Ba3H5Sn in R-3m, No. 166; r2SCAN; net moment 0.0 μB/atom
B3O6Zn2 in I-43m, No. 217; r2SCAN; net moment 0.0 μB/atom
Cs5PtTe in R3m, No. 160; rev-vdW-DF2; net moment 0.0 μB/atom
BaGe3Pt in I4mm, No. 107; r²SCAN+rVV10; net moment 0.0 μB/atom
ordered Ba0.5Sr0.5Al3 in Pmma, No. 51; r2SCAN; net moment 0.0 μB/atom
B4C4Nb7 in Immm, No. 71; r2SCAN; net moment 0.0 μB/atom
Al2Te3 in Cc, No. 9; r²SCAN+rVV10; net moment 0.0 μB/atom
tetragonal As2BaNi2; PBE; net moment 0.0 μB/atom